Ca2CrPO6 [Cmc21, No. 36]
functional: r2SCAN
magnetization M: 0.00 μB/atom

Eu6Ni16Si7 [Fm-3m]
functional: PBE+U
magnetization M: 1.53 μB/atom